DFT results

Task: estimate the DFT-r2SCAN result for Mo-doped Cu at 800 K.
Answer: grain-boundary segregation free energy ΔG_seg -0.427 eV, solute segregation energy at the strongest trapping site -0.563 eV and volume misfit of the solute atom 5.63 Å3

Q: What does DFT-r2SCAN give for O-doped Ag at 650 K?
A: The grain-boundary segregation free energy ΔG_seg is -0.361 eV, the solute segregation energy at the strongest trapping site is -0.703 eV and the volume misfit of the solute atom is 13.2 Å3.

Task: estimate the DFT-r2SCAN result for Co in Al at 450 K.
Answer: grain-boundary segregation free energy ΔG_seg -0.702 eV, solute segregation energy at the strongest trapping site -1.09 eV and volume misfit of the solute atom -11.0 Å3